Task: estimate the r2SCAN meta-GGA result for U7Si2P (I4mm, No. 107).
Answer: heat of formation -0.35 eV atom⁻¹

Task: estimate the r2SCAN meta-GGA result for DyAuSi (P6_3mc, No. 186).
Answer: heat of formation -0.91 eV atom⁻¹

Q: What does r²SCAN+U give for K2AgCrCl6 (P-3m1, No. 164)?
A: The heat of formation is -1.59 eV atom⁻¹.

Q: What does r2SCAN meta-GGA give for PtGaAl (Pnma, No. 62)?
A: The heat of formation is -0.69 eV atom⁻¹.

Task: estimate the HSEsol result for Te2Cl (C2/m).
Answer: heat of formation -0.25 eV atom⁻¹

Q: What does r²SCANh give for TlAcSe2 (R-3m)?
A: The heat of formation is -1.72 eV atom⁻¹.

Q: What does r²SCAN+U give for TlCuNiF6 (F-43m, No. 216)?
A: The heat of formation is -1.95 eV atom⁻¹.

Q: What does r2SCAN meta-GGA give for RhNbO4 (P-42_1m, No. 113)?
A: The heat of formation is -2.08 eV atom⁻¹.